Calculated properties

* LaY3Ru4Pb4Si4 (Cm, No. 8): r²SCAN average distance between La and its 14 nearest neighbours 3.336 Å, average distance between Y and its 14 nearest neighbours 3.295 Å